Crystal, Space group, Case, Method, Result
Na3InCl6, "P-31c, No. 163", -, r2SCAN+rVV10, ρ 2.65 g/cc; energy relative to the most stable decomposition products -5 meV/atom; crystal binding energy relative to isolated atoms 3.27 eV/atom
LaIr2Sn2, P4/nmm, -, r2SCAN meta-GGA, ΔE_f -0.68 eV/atom
Sr2Ir, "Fm-3m, No. 225", -, DFT (PBE), ρ 6.36 g/cc; energy relative to the most stable decomposition products 116 meV/atom; crystal binding energy relative to isolated atoms 3.60 eV/atom; DOS at the Fermi level 1.04 per eV per atom
Rh4Al3Ge, "Im-3m, No. 229", -, r2SCAN meta-GGA, ρ 8.77 g/cc; energy relative to the most stable decomposition products 101 meV/atom; crystal binding energy relative to isolated atoms 5.47 eV/atom; DOS at the Fermi level 0.55 per eV per atom
−2%-strained GaIn3As4, -, -, "golden rule on k·p from HSE with spin-orbit coupling, exact exchange interpolated by composition", radiative recombination coefficient B 0.957 10⁻¹⁰ cm³/s
norbergite-type Al3BO6, -, -, HSE06 hybrid DFT, computed E_g 7.57 eV
methylboron dichloride (100 °C), -, -, B3LYP-D3(BJ) saddle energies with OrbMol vibrations in transition-state theory and a hole-coating simulation, "log10 of the precursor exposure needed to coat the hole, in Pa·s 1.39"
InSnF3, P-1, "(010) surface, against: Si", band alignment in G0W0 (on r2SCAN's bands), G₀W₀ ionisation potential (IP) 6.71 eV; G0W0 electron affinity 2.99 eV; G0W0 electron injection barrier from Si at the most stable facet 1.63 eV; G0W0 valence band offset E_v(Si) − E_v(material) for the most stable surface 0.78 eV; lowest carrier injection barrier from silicon in single-shot GW 0.78 eV